Computed values

CsCuS4Si (space group I4/mcm) by DFT-r2SCAN → formation energy -0.82 eV per atom
InNTi2(10-17) surface (space group R-3m) by DFT-r2SCAN → surface energy σ 1.47 J/m²